First-principles data

[HSEsol] NbNi₂ in Fd3̄m, no. 227: calculated E_gap = 0.00 eV
[HSE] Pb₂CdSnTe₄ in P4mm, no. 99, under biaxial strain of -0.8% in the (110) plane: calculated E_gap = 0.00 eV